Computed values

CCHCH2CCCHC(a) → CHCCCH2CHC(a) + C(a) on the iridium (111) surface was studied in optB88-vdW//rev-vdW-DF2 (remark: not checked against measurements), where its Δ_rE for separately adsorbed species equals 0.13 eV. Within HSE06 (relaxed in HSE06), chlorine interstitial defect in amorphous In-Ga-Zn oxide of metal composition In:Ga:Zn = 10:1:1 (at a site where it rests at charge -1 as a chloride ion, with Cl bonded to In at 2.49 Å, In at 2.54 Å, Fermi level at the conduction band minimum, against ½Cl2) (remark: a learned potential made the glass; not checked against measurements; one site in one model) is found to have an energy required to form the defect in charge state -1 of -0.69 eV. Ni(NO) adsorbed on the Ni/Si-terminated NiSi(111) surface was studied in rev-vdW-DF2 (remark: this method missed its lab check; some starts fell apart, so it may be short-lived), where its formation energy w.r.t. Ni(s) + NH3(g) + H2O(g) + H2(g) equals 1.60 eV. Within r²SCAN+rVV10, Ni_3/GaN(10-10) (clean surface) (unreacted with the surface) (remark: this method missed its lab check) is found to have an energy of the heaped or upright form less the flat-lying form of 0.80 eV. the fourth intermediate in the aqueous cleavage of the Si-N bond of Si(SiH3)(NH2)2-NHSiH3 (a cluster model of silicon-rich nitride) by HF with H3O⁺ (3 further explicit waters, etchant at 1 mol/L, its parts already together, associative path; at this point: adduct) was studied in B3LYP-D4/C-PCM, where its Si–N distance to the leaving group equals 2.017 Å. Within r²SCAN+rVV10//rev-vdW-DF2, the dissociation of adsorbed CH3CHCH into adsorbed CH3CCH and H on Ru(10-11) (remark: the same calculation in rev-vdW-DF2 missed its lab check) is found to have an activation barrier relative to the adsorbed reactant of 0.18 eV. Within PBEsol on r²SCAN geometries, Ni substituting for Au at the (111) coherent twin boundary in gold (Au) (Fm-3m, No. 225) (remark: not checked against measurements) is found to have an E_seg at the site nearest the fault plane, negative for binding of 0.051 eV and an E_seg at the most stable site near the fault, negative for binding of 0.030 eV. one CO molecule on free-standing monolayer h-BN with a six-atom hole (one ring) whose 6 rim atoms each carry one H (in its physisorption well on the way out) was studied in r²SCAN+rVV10, where its center-of-mass distance from the midplane of the sheet equals 2.49 Å, its lateral COM distance from the defect centre equals 0.55 Å, its angle between the line from the molecule's O to its C and the normal that points away from the sheet equals 85 degrees, its q_Bader(molecule) equals -0.01 e, its shortest C(molecule)–B(sheet) distance equals 3.24 Å and its shortest C(molecule)–H(sheet) distance equals 2.93 Å. Within r²SCAN + one-dimensional multiphonon theory with HSE06 coupling, the vacancy-La pair (VO–LaHf) in baddeleyite-type hafnium dioxide (on the O site with 3 Hf neighbours at a mean 2.08 Å, net spin 0 μB at charge +1 and 1 μB at charge 0) (remark: from an extrapolated curve; near or past the s-wave limit, so it only shows fast capture; such values missed their lab check badly, and real capture can be far faster) is found to have a direct nonradiative multiphonon electron capture cross section at room temperature, initial charge state +1 of 5.7e-14 cm². the surface reaction RhH(PF3)(a) → RhH(a) + PF3(a) on Si-terminated MnP-structured RhSi(011) (axes b < a < c) was studied in harmonic transition-state theory on RPBE//rev-vdW-DF2, where its log10 k_fwd (s⁻¹) at 200 °C equals -5.5, its log10 k_fwd (s⁻¹) at 300 °C equals -2.4, its log10 k_fwd (s⁻¹) at 400 °C equals -0.2 and its base-10 logarithm of the per-site reverse rate constant in s⁻¹ at 300 °C and unit coverages equals 4.7. Within r²SCAN+rVV10 on rescaled r²SCAN geometries, the V_Ta–H complex in AlTa2C (P6_3/mmc, No. 194) (remark: not checked against measurements) is found to have a log₁₀ c_v for 50% H trapping at 100 °C (c_v in vacancies per host atom) of -5.4, a log₁₀ c_v for 50% H trapping at 400 °C (c_v in vacancies per host atom) of -3.2 and a log₁₀ c_v for 50% H trapping at 800 °C (c_v in vacancies per host atom) of -2.1. A Cl atom (bonded to 3 Mo of the surface; one of 3 alike) of reacted MoOCl4 (split into ClMoO (on Mo) and 3 × Cl (on Mo)) on adsorbate-free Mo(110) (coverage 0.89 per nm²) was studied in PBEsol ΔSCF on r²SCAN+rVV10 geometries (remark: not checked against measurements; other products may be lower), where its Cl 2p3/2 binding energy shift relative to Cl bonded to Mo in gas-phase MoOCl4 (work function of the adsorbate-free surface added) equals -1.68 eV.